DFT results

Calculations on a Cr<sub>Ti</sub> center in anatase TiO<sub>2</sub> (charge 0, spin 1, about C2v symmetry, nucleus: Ti with 6 O at 1.94 to 1.98 Å, 3.75 Å from the atom with the most spin, mean of 2 alike) with hybrid DFT (HSE06) (remark: hardly checked against measurements for such a metal) yield a smallest-magnitude principal value of the ⁴⁷Ti hyperfine tensor of 0.60 MHz, a principal titanium-47 hyperfine parameter of intermediate magnitude of 0.75 MHz, a ⁴⁷Ti principal hyperfine coupling constant (largest in magnitude) of 0.88 MHz and an a<sub>iso</sub>^core(⁴⁷Ti) of 0.06 MHz.
Calculations on the Mo(110)/wz-Al<sub>0.67</sub>Sc<sub>0.33</sub>N(0001)/Mo(110) heterostructure under short-circuit conditions (8 cation planes thick, ordered alloy with zigzag chains of the rarer cation, bcc Mo strained to fit the film, single domain, with Si in place of all the outermost cations at its top interface, polarized toward the top interface, at the interface that the polarization points away from) with r²SCAN+rVV10 (remark: not checked against measurements) yield an areal density of contacts between scandium in the film and molybdenum in the electrode of 14.5 per nm², a min. contact length (film Sc to electrode Mo) of 2.75 angstrom and an average length of interfacial contacts between Sc atoms of the film and Mo atoms of the electrode of 3.24 angstrom.
With LAK on r²SCAN geometries, we obtain for an O atom (bonded to 4 In; 2.70 Å from the defect) at an O vacancy with one H 2.6 Å away (charge -1; as H on metal; the missing O was bonded to 4 In; the metals nearest to the vacant site are In at 1.8 Å, In at 2.1 Å, In at 2.3 Å, In at 3.0 Å and In at 3.9 Å) in amorphous form of In<sub>2</sub>O<sub>3</sub> (remark: such values missed their lab check; a learned potential made the glass; it may ionize in a larger cell; metals trap two of the electrons, and in HSE06 such forms are almost never as stable as charge +1; the sign means little, as η is near 1) a C_Q(¹⁷O) of 2.57 MHz.
Calculations on vacancy-mediated migration of antimony in NbC (Fm-3m) (replacing carbon, with a carbon-site vacancy as its partner) with PBEsol on r²SCAN geometries (remark: not checked against measurements; the ideal crystal is unstable in this method; activation energies built on it missed their lab check) yield a migration barrier in all three dimensions of 3.15 eV and a highest saddle-point energy for solute jumps, relative to the most stable solute–vacancy pair of 2.96 eV.
Calculations on the fcc Ag Σ9 (221)[1-10] symmetric tilt GB (extension normal to the interface at 0 K, in-plane cell vectors frozen, 80-site bicrystal, minimum width 5.8 Å, interfaces 14 Å apart, 450 eV kinetic energy cutoff, strain relative to the solute-free bicrystal length, tensile stress positive) with DFT (PBEsol) (remark: a rearranged structure's, as it has already given way in part) yield a σ<sub>nn</sub>(ε = 12%) of 8.4 GPa, a σ<sub>nn</sub>(ε = 15%) of 9.1 GPa, a σ<sub>nn</sub>(ε = 16.5%) of 9.6 GPa and a σ<sub>nn</sub>(ε = 17.25%) of 9.8 GPa.
Calculations on an O atom (bonded to 2 In and 1 Ga; to 2 In and 2 Ga without the defect; 2.83 Å from the defect) at interstitial H (charge +1; as a hydroxyl; nearest metals In at 2.5 Å, In at 2.6 Å, In at 2.8 Å, Ga at 2.9 Å and In at 3.0 Å) in indium gallium oxide (amorphous, 2 In per 1 Ga) with LAK on r²SCAN geometries (remark: such values missed their lab check; a learned potential made the glass; includes a lasting rearrangement of the glass) yield a C_Q(¹⁷O) of 5.38 MHz.
Calculations on an Ag<sub>i</sub> center in orthorhombic SrBi<sub>2</sub>Ta<sub>2</sub>O<sub>9</sub> (Cmc2<sub>1</sub>) with DD-RSH-CAM (remark: a lower state may be missing; less sure for a partly filled d or f shell; a charge may not be stable; this method missed its lab check) yield a transition level ε(+3/+2) measured from the VBM of 1.19 eV, a transition level ε(+3/+2) measured down from the CBM of 3.25 eV, a transition level ε(+2/+1) measured from the VBM of 1.32 eV and a transition level ε(+2/+1) measured down from the CBM of 3.11 eV.
With hybrid DFT (HSE06), we obtain for C on O's site in HfO2 (Pca21) (on the O site with 3 Hf neighbours at a mean 2.10 Å, net spin 0 μB at charge 0 and 1 μB at charge -1, in a metastable form at charge -1) (remark: a lower electronic state was found; one vibration describes it poorly; from an extrapolated curve; such barriers missed their lab check, and real ones can be far lower) a height of the crossing point above the initial-state minimum in the configuration coordinate diagram, electron capture at q = 0 of 0.03 eV.
With r²SCAN+rVV10, we obtain for 4L GaSe (AbbA BccB CaaC AccA stacking) (anion positions in capital letters, lowest atomic plane first) (remark: not checked against measurements) a VBM energy at 0.07 of the way from Γ to K, with the vacuum level above the slab set to zero of -5.507 eV, a proportion of the valence-band-edge state localised in layer 1 from the bottom of 14 %, a proportion of the valence-band-edge state localised in layer 2 from the bottom of 36 %, a proportion of the valence-band-edge state localised in layer 3 from the bottom of 36 %, a proportion of the valence-band-edge state localised in layer 4 from the bottom of 14 % and an E<sub>C</sub>(Γ) − E<sub>vac</sub>,top of -3.794 eV.
With ωB97M-V/SMD//B3LYP-D4 with no outer waters, we obtain for aqueous [PtBr(H2O)3]⁺ (square planar, singlet) an IAO charge on Pt of 0.81 e, a Knizia IAO charge on the ligated Br atom of -0.50 e, a mean IAO fragment charge per aquo ligand of 0.23 e and a most positive IAO partial charge among the hydrogen atoms of 0.458 e.
With r²SCAN+rVV10, we obtain for the reaction Si-Si + HCl → Si-Cl + H-Si of one molecule with one Si-Si bond in SiOₓ (amorphous, x = 1.75, cell formula Si<sub>40</sub>O<sub>70</sub>) (at one 2.3 Å bond picked for a low product, with the attacked Si bonded to 3 O and 1 Si, and the leaving Si to 3 O and 1 Si at angles of 110°, 110° and 111° to the bond, with the molecule beside it, before it reacts) (remark: the glass is a bond-switching model) a distance between the attacked and leaving Si atoms of 2.29 angstrom, a d(Si–Cl) between the attacked atom and the Cl from the molecule of 4.49 angstrom, a separation between the incoming molecule's Cl and the transferred H of 1.29 angstrom and a separation between the departing silicon and the hydrogen being transferred of 3.24 angstrom.
Calculations on the gas-phase silylation VOCl3 + SiHCl3 → VO(SiCl3)Cl2 + HCl with ωB97X-D3(BJ) yield a H-Cl distance (new bond, second product) of 1.28 angstrom and a Mayer's bond order for the new hydrogen-chlorine bond in the second-listed product of 0.99.
With r²SCAN+rVV10//rev-vdW-DF2, we obtain for the reaction Ir(C2H4)2(acac)* → Ir(C2H4)2* + acac* on Ir(211) precovered with 7.7 NH per nm² (1.82 nm² cell, acac: acetylacetonate) (remark: the same calculation in rev-vdW-DF2 missed its lab check on clean surfaces' barriers; the barrier may be far too high, as the path may not begin at the reactant's lowest pose; DFT didn't follow the whole path) a reaction barrier measured from the adsorbed reactant of 0.70 eV and an apparent activation barrier, referenced to the gas-phase reactant of -1.07 eV.
With hybrid DFT (HSE06), we obtain for the P<sub>Si</sub>–Zr<sub>Si</sub> complex in low quartz (SiO<sub>2</sub>) (charge 0, spin 1/2, about C1 symmetry, nucleus: Si with 4 O at 1.61 to 1.63 Å, 3.02 Å from the atom with the most spin) (remark: this charge is never the stable one) a spin density integrated over the atom's Voronoi cell of 0.012 electrons, a l = 0 projected spin population in the atom's PAW sphere of 0.003 electrons, a PAW-sphere p spin population of the atom of 0.006 electrons and a d-orbital spin population in the atom's PAW sphere of 0.004 electrons.
With RPBE ΔSCF on r²SCAN+rVV10 geometries, we obtain for an N atom (in C5H16NSi2; bonded to H and 2 Si, and to Pt of the surface) of reacted SiMe3(NHSiMe3) (split into C5H16NSi2 (on Pt) and CH3 (on Pt)) on clean Pt(111) surface (coverage = 0.94/nm2) (remark: not checked against measurements; other products may be lower) a core-level N 1s binding-energy shift (relative to N bonded to H and 2 Si in gaseous SiMe3(NHSiMe3), after adding the adsorbate-free surface's work function) of 0.40 eV.
With DFT (PBEsol), we obtain for In diffusion in Cu (bulk) (remark: the same calculation in r2SCAN missed its lab check) an E<sub>m</sub> of the substitutional In–Cu vacancy pair of 0.84 eV.
With DFT (r2SCAN), we obtain for Cu substituting for Ti at the Σ3 (112)[1-10] symmetric tilt grain boundary in rock-salt TiN (most stable site, one solute atom per 0.88 nm²) a shortest Cu-N distance from the solute of 2.02 angstrom, a shortest Cu-Ti distance from the solute of 2.48 angstrom, a Q<sub>Bader</sub>(Cu solute) of 0.45 e and a Voronoi volume of the Cu solute of 11.1 Å^3.
Calculations on near-interface C dangling bond (Si3 backbonds) + NH<sub>2</sub>, SiO<sub>2</sub> on polar 4H-SiC (in the 4H-SiC, 1.0 Å away from interface 2 with SiO<sub>2</sub>, C face (000-1)) with TASK (remark: one site in one model; one charge is only metastable; a lower structure may be missing; the defect moves or rebonds away from this site; its depth differs with its charge; the same calculation in HSE06 missed its lab check) yield a +2/+1 CTL referenced to the 4H-SiC VBM of -0.74 eV.
With DFT (r2SCAN), we obtain for a Ga atom (bonded to 4 O; 2.80 Å from the defect) at interstitial H (charge -1; as a hydroxyl; nearest metals Zn at 2.3 Å, In at 2.5 Å, Ga at 2.8 Å, In at 3.0 Å and Zn at 3.2 Å) in amorphous In-Ga-Zn-O (In:Ga:Zn = 5:1:6) (remark: such values missed their lab check; a learned potential made the glass; it may ionize in a larger cell; metals trap two of the electrons, and in HSE06 such forms are almost never as stable as charge +1; includes a lasting rearrangement of the glass) a NQCC C_Q for Ga-71 of -7.5 MHz and a quadrupole asymmetry parameter η of 0.53.
Calculations on a Zn atom (bonded to 4 O; 2.89 Å from the defect) at an O vacancy (charge 0; the missing O was bonded to 1 In and 3 Zn; nearest metals In at 1.5 Å, Zn at 1.9 Å, Zn at 2.2 Å, Zn at 2.9 Å and Zn at 3.3 Å) in indium zinc oxide (amorphous, 1 In per 1 Zn) with DFT (r2SCAN) (remark: such values missed their lab check; a learned potential made the glass) yield a nuclear quadrupole coupling constant C_Q of ⁶⁷Zn of 47.9 MHz and a quadrupole asymmetry parameter η of 0.13.
Calculations on O_1 on clean ZrN(100) with r²SCAN+rVV10 (remark: the program warned about an electronic state) yield a d<sub>min</sub>(adatom–Zr) at the lowest-energy adsorption site of 1.78 angstrom, an adsorption height at the most stable site, measured from the clean surface's topmost atom of 2.23 angstrom, a Bader charge at the lowest-energy site of -1.13 e and an absolute Hirshfeld spin moment of the adatom at its most stable site of 0.00 μB.
With r²SCAN + transition-state theory, we obtain for hydrogen interstitial defect in a-In-Ge-O, In/Ge = 5/1 (S6 (155-atom structural model)) (remark: a learned potential made the glass; not checked against measurements) a proton diffusivity relative to that of the deuteron at 100 °C of 2.7, a proton diffusivity relative to that of the deuteron at 200 °C of 2.1, a proton diffusivity relative to that of the deuteron at 300 °C of 1.8 and a proton diffusivity relative to that of the deuteron at 400 °C of 1.7.
With rev-vdW-DF2 on r²SCAN+rVV10 geometries, we obtain for single Pb atom on freestanding 1T-PtSe<sub>2</sub> monolayer with one Se vacancy in the top Se layer (remark: not checked against measurements; may not be converged; assumes that the spin changes freely) a penetration barrier from above, relative to the landing site of 2.64 eV and an E<sub>b</sub>(bottom→top) through the sheet, referenced to the landing site of 1.77 eV.
Calculations on the reaction Rh(EtCp)* + O* → Rh(cyclo[C(CHCH3)CHCHCHCH])* + OH* on Rh(100) with harmonic transition-state theory on RPBE//rev-vdW-DF2 (remark: the barrier may be too low, as DFT didn't follow the whole path) yield a log10 of the forward rate constant in site⁻¹ s⁻¹ at 200 °C and unit coverages of 3.7, a log10 of the forward rate constant in site⁻¹ s⁻¹ at 300 °C and unit coverages of 5.3 and a log10 of the forward rate constant in site⁻¹ s⁻¹ at 400 °C and unit coverages of 6.4.
With hybrid DFT (HSE06), we obtain for the La<sub>Zr</sub>–Ti<sub>Zr</sub> complex in monoclinic ZrO<sub>2</sub> (0 charge state, S = 1/2, symmetry close to C1) (remark: a lower, rearranged state exists) a total spin population on the La atoms of 0.01 electrons, a total spin population on the O atoms of 1.04 electrons, a total spin population on the Ti atoms of -0.02 electrons and a total spin population on the Zr atoms of -0.03 electrons.
Calculations on the aqueous reaction Si(OH)<sub>3</sub>-OH + H<sub>3</sub>PO<sub>4</sub> (Si-O bond cleavage) (4 additional explicit waters, etchant concentration 1 mol/L, associative mechanism, alternative to the lowest-energy path located) with ωB97M-V/SMD//B3LYP-D4 (remark: this method missed its lab check) yield a ΔG‡(25 °C, largest rise from reactants or any earlier minimum) of 69.7 kJ/mol.
Calculations on an O atom (bonded to 3 In and 1 Ga; 2.77 Å from the defect) at an O vacancy holding one H (charge +1; as H on metal; the missing O was bonded to 1 In, 1 Ga and 1 Zn; nearest metals Zn at 1.8 Å, In at 2.0 Å, Ga at 2.5 Å, Ga at 3.3 Å and In at 3.7 Å) in non-crystalline InGaZnO<sub>4</sub> formed by cooling at 3 kelvin per picosecond with DFT (r2SCAN) (remark: such values missed their lab check; a learned potential made the glass) yield a C_Q(¹⁷O) of -1.62 MHz and a quadrupole asymmetry parameter η of 0.34.
With DFT (r2SCAN), we obtain for an O atom (bonded to 2 Ga and 1 Zn; 2.89 Å from the defect) at an O vacancy holding one H (charge -1; as H on metal; the missing O was bonded to 2 Ga and 1 Zn; nearest metals Ga at 1.8 Å, Ga at 1.8 Å, Zn at 2.4 Å, Zn at 3.0 Å and Zn at 3.3 Å) in gallium zinc oxide (amorphous, 1 Ga per 1 Zn) (remark: not checked against measurements; a learned potential made the glass; metals trap two of the electrons; without the cell's charged background, about 0.2 eV higher per unit of positive charge; with the core hole its sign may differ) an initial-state ΔBE(O 1s) vs. the O mean in the defect-free film of -0.34 eV and an initial-state oxygen 1s core-electron binding energy minus that of the same atom without the defect of 0.11 eV.
Calculations on an O atom (bonded to 2 Ga and 1 Zn at 1.80 to 1.99 Å) (the lower in coupling of 2 such) in gallium zinc oxide (amorphous, 2 Ga per 1 Zn) (sample 3, generated by quenching, no defect introduced) with r²SCAN with semicore states (remark: such values missed their lab check; a learned potential made the glass) yield a C_Q(¹⁷O) of -5.01 MHz.
With r²SCAN+rVV10, we obtain for a 3-atom Pd cluster on bare TiC(100) (lowest heaped or upright form) a smallest Pd-Pd separation within the cluster of 2.56 angstrom, a d<sub>min</sub> to surface C of 1.97 angstrom, a Q<sub>Bader</sub> of the cluster of -0.55 e, a net Hirshfeld spin moment of the cluster of 0.7 μB and an E<sub>adh</sub> (vs. isolated cluster at its as-adsorbed geometry, positive if bound) of 5.63 eV.
With r²SCAN ΔSCF on r²SCAN+rVV10 geometries, we obtain for a C atom (bonded to 3 H and C; one of 2 alike) of intact adsorbed ZnEt2 on bare cubic TaN(100), distorted (coverage 0.65 per nm²) (remark: its lab check passed, but had no case like this; the thin slab distorts; the surface is metastable, as it has a lower form; the slab is probably too thin, so it may be 0.4 eV off) a C 1s core-level binding energy (CLBE, Fermi-level reference, aligned to one measured peak) of 285.57 eV.
Calculations on the C<sub>N</sub>–O<sub>N</sub> complex in cubic BN (charge +1, spin 1/2, about C1 symmetry, nucleus: B with 3 N at 1.53 to 1.54 Å and 1 C at 1.72 Å, 1.72 Å from the atom with the most spin) with DD-PBE0 on HSE06 geometries yield a ¹¹B isotropic HFCC of 21.0 MHz, an A<sub>dip</sub>(¹¹B) (A∥ = A<sub>iso</sub> + 2A_dip) of 15.6 MHz, a nuclear quadrupole coupling constant of ¹¹B of 1.04 MHz and a spin density integrated over the atom's Voronoi cell of 0.137 electrons.